LiMn(CO₃)₂ in P2/c, monoclinic, element: Li by r2SCAN+U => E_hull after complete Li extraction 155 meV atom⁻¹
spinel LiCrGeO₄ in Imma, orthorhombic, element: Li by r2SCAN => E_hull after complete Li extraction 241 meV atom⁻¹